Q: What does PBEsol ΔSCF on r2SCAN+rVV10 geometries give for a Cl atom (bonded to Si, and to Al of the surface) of intact adsorbed SiMe3Cl on F/a-Al<sub>2</sub>O<sub>3</sub> at 7.2 F atoms nm⁻² (coverage 0.90 per nm²) (remark: not checked against measurements; one small patch, and a learned potential made the glass; the surface is metastable, as it has a lower form)?
A: The chemical shift ΔE<sub>b</sub> of the Cl 2p3/2 photoelectron line against Si-bonded Cl in trimethylsilyl chloride vapour is 1.10 eV.

Q: What does r2SCAN ΔSCF on r2SCAN+rVV10 geometries give for a Cl atom (bonded to 3 Cu of the surface) of reacted Si2Cl6 (split into Cl5Si2 (on Cu) and Cl (on Cu)) on adsorbate-free Cu(111) (coverage 1.14 per nm²) (remark: not checked against measurements; other products may be lower)?
A: The ΔBE(Cl 2p3/2) vs. Cl bonded to Si in Si<sub>2</sub>Cl<sub>6</sub>(g) (adsorbate-free surface work function Φ added) is -3.32 eV, the initial-state contribution to the Cl 2p3/2 core-level shift relative to Cl bonded to Si in gas-phase Si<sub>2</sub>Cl<sub>6</sub>, with the work function of the adsorbate-free surface added is -0.31 eV and the final-state term of ΔBE(Cl 2p3/2) vs. Cl bonded to Si in gas-phase Si<sub>2</sub>Cl<sub>6</sub>, after adding the work function Φ of the adsorbate-free surface is -3.01 eV.

Q: What does PBEsol ΔSCF on r2SCAN+rVV10 geometries give for a Cl atom (in Cl3Hf; bonded to Hf, and to Hf of the surface; Cl-Hf 2.58 Å, Cl-surface Hf 2.73 Å) of the adsorbed product of the step O-H* + HfCl4 → O-HfCl3* + HCl on hydroxylated monoclinic HfO2(-111), with 2.3 terminal OH and 2.3 bridging OH per nm² (coverage 0.76 per nm²) (remark: not checked against measurements; the product may have lower forms)?
A: The Cl 2p3/2 XPS chemical shift referenced to the Cl atom bonded to Hf in the free HfCl<sub>4</sub> molecule is -2.55 eV.

Q: What does PBEsol ΔSCF on r2SCAN+rVV10 geometries give for a Cl atom (in Cl4Mo; bonded to Mo, and to 2 Ru of the surface; one of 2 alike) of the adsorbed product of the step MoCl5 → MoCl4* + Cl* on adsorbate-free Ru(0001) (coverage 0.99 per nm²) (remark: not checked against measurements; the product may have lower forms)?
A: The ΔBE(Cl 2p3/2) vs. Cl bonded to H in HCl(g) (adsorbate-free surface work function Φ added) is -3.11 eV.

Q: What does r2SCAN ΔSCF on r2SCAN+rVV10 geometries give for a Cl atom (in a molecule with no bond to the surface; bonded to 2 F) of intact adsorbed ClF3 on Ir(111), with a quarter layer of O in fcc hollows (2×2) (coverage 0.98 per nm²) (remark: not checked against measurements; partly dissociated, with a bond stretched by over 18%; at best metastable, as a reacted form is lower; a charge-transfer final state, so the main line may lie higher)?
A: The shift in Cl 2p3/2 core ionisation energy (binding energy plus adsorbate-free surface work function) relative to chlorine attached to 3 F in ClF<sub>3</sub> gas is -5.96 eV and the final-state (FS) term of the Cl 2p3/2 CLS (ref. Cl bound to 3 F in ClF<sub>3</sub> gas, adsorbate-free surface WF added) is -5.42 eV.

Q: What does r2SCAN ΔSCF on r2SCAN+rVV10 geometries give for a Cl atom (in Cl3Hf; bonded to Hf; one of 3 alike) of the adsorbed product of the step Si-H* + HfCl4 → Si-HfCl3* + HCl on H/Si(111) (1 ML, one H on each top Si) (coverage 0.87 per nm²) (remark: not checked against measurements; the product may have lower forms)?
A: The Cl 2p3/2 XPS chemical shift referenced to the Cl atom bonded to Hf in the free HfCl<sub>4</sub> molecule is -1.60 eV, the initial-state contribution to the chlorine 2p3/2 chemical shift from chlorine bonded to hafnium in HfCl<sub>4</sub> vapour is -0.03 eV and the final-state term of ΔBE(Cl 2p3/2) vs. gas-phase HfCl<sub>4</sub> (reference Cl bonded to Hf) is -1.57 eV.

Task: estimate the r2SCAN ΔSCF on r2SCAN+rVV10 geometries result for a Cl atom (in Cl3Si; bonded to Si, and to Si of the surface) of reacted SiCl4 (split into Cl3Si (on N and Si) and Cl (on Si)) on pristine β-Si<sub>3</sub>N<sub>4</sub>(0001) (coverage 0.67 per nm²) (remark: not checked against measurements; the surface is metastable, as it has a lower form; other products may be lower).
Answer: Cl 2p3/2 XPS chemical shift referenced to the Cl atom bonded to Si in the free SiCl<sub>4</sub> molecule -0.05 eV, initial-state contribution to the chlorine 2p3/2 chemical shift from chlorine bonded to silicon in SiCl<sub>4</sub> vapour 1.57 eV and final-state term of ΔBE(Cl 2p3/2) vs. gas-phase SiCl<sub>4</sub> (reference Cl bonded to Si) -1.62 eV

Q: What does PBEsol ΔSCF on r2SCAN+rVV10 geometries give for a Cl atom (in Cl3GeH2HfO3; bonded to Hf; accepting an H bond from O; one of 3 alike) of the adsorbed product of the step Ge-O-H* + HfCl4 → Ge-O-HfCl3* + HCl (earlier: GeCl4 binds at O-H and loses Cl as HCl, then H2O replaces the grafted group's Cl with OH, releasing HCl (three times)) on α-cristobalite SiO2(101) with 4.9 single silanols per nm² (coverage 0.61 per nm²) (remark: not checked against measurements; the product may have lower forms)?
A: The Cl 2p3/2 XPS chemical shift referenced to the Cl atom bonded to Hf in the free HfCl<sub>4</sub> molecule is -1.57 eV.

Q: What does RPBE ΔSCF on r2SCAN+rVV10 geometries give for a Cl atom (bonded to Si of the surface) of reacted SiMe3Cl (split into C3H9Si (on Si) and Cl (on Si)) on bare NiSi(010), in the setting Pnma, whose b is the shortest axis (coverage 0.89 per nm²) (remark: not checked against measurements; the thin slab distorts; the surface is metastable, as it has a lower form; other products may be lower)?
A: The core-level Cl 2p3/2 binding-energy shift (relative to Cl bonded to Si in gaseous SiMe3Cl, after adding the adsorbate-free surface's work function) is -2.04 eV.

Q: What does PBEsol ΔSCF on r2SCAN+rVV10 geometries give for a Cl atom (in Cl3Si; bonded to Si; one of 2 alike) of reacted SiCl4 (split into Cl3Si (on O and Zn) and Cl (on Ga)) on clean amorphous InGaZnO<sub>4</sub> surface (coverage 0.86 per nm²) (remark: not checked against measurements; one small patch, and a learned potential made the glass; other products may be lower)?
A: The Cl 2p3/2 XPS chemical shift referenced to the Cl atom bonded to Si in the free SiCl<sub>4</sub> molecule is -0.92 eV.

Q: What does RPBE ΔSCF on r2SCAN+rVV10 geometries give for a Cl atom (bonded to Hf, and to 2 Mo of the surface) of intact adsorbed HfCl4 on Mo(110), with half a layer of O in threefold hollows (2×1) (coverage 0.89 per nm²) (remark: not checked against measurements; at best metastable, as a reacted form is lower)?
A: The ΔBE(Cl 2p3/2) vs. Cl bonded to Hf in HfCl<sub>4</sub>(g) (adsorbate-free surface work function Φ added) is -2.18 eV.

Q: What does r2SCAN ΔSCF on r2SCAN+rVV10 geometries give for a Cl atom (bonded to Ta; Cl-Ta 2.28 Å; one of 2 alike) of intact adsorbed TaCl5 on bare CoSi2(111), ending in a Si-Co-Si trilayer (coverage 0.91 per nm²) (remark: not checked against measurements; at best metastable, as a reacted form is lower)?
A: The Cl 2p3/2 binding energy plus the adsorbate-free surface's work function, minus the 2p3/2 binding energy of Cl bonded to Ta in gaseous TaCl<sub>5</sub> at 2.32 Å from its heavy neighbor is -1.81 eV, the initial-state part of the Cl 2p3/2 shift (relative to Cl bonded to Ta in gaseous TaCl5, 2.32 Å from its heavy neighbour, after adding the adsorbate-free surface's work function) is 0.40 eV and the final-state (screening) part of the Cl 2p3/2 shift (relative to Cl bonded to Ta in gaseous TaCl5, 2.32 Å from its heavy neighbour, after adding the adsorbate-free surface's work function) is -2.21 eV.

Task: estimate the HSE06 ΔSCF on r2SCAN+rVV10 geometries result for a Cl atom (in Cl3Hf; bonded to Hf, and to 2 Zn of the surface) of reacted HfCl4 (split into Cl3Hf (on F, O and Zn) and Cl (on Zn)) on fluorinated wurtzite ZnO(10-10), with 11.9 F per nm² (coverage 0.75 per nm²) (remark: not checked against measurements; the surface is metastable, as it has a lower form; other products may be lower).
Answer: Cl 2p3/2 XPS chemical shift referenced to the Cl atom bonded to Hf in the free HfCl<sub>4</sub> molecule 0.01 eV